Computed values

crystal; symmetry; case; functional; longest Mo–neighbour distance in the first coordination sphere [angstrom]; mean ε_trans [%]
Ta2WMo6; No. 12; under uniaxial strain of -1% in the [001] direction; r2SCAN meta-GGA; 2.790; 0.316